DFT results

r²SCAN+rVV10 run on monoclinic C16H12CdCl2N4O2 [No. 15], (10-1) surface plane, H-terminated, with H (out of CH), half a plane of C, C (out of CH), H (out of CH), half a plane of C, C (out of CH), H and C beneath finished: displacement of surface hydrogen atoms away from the middle of the slab = 0.04 Å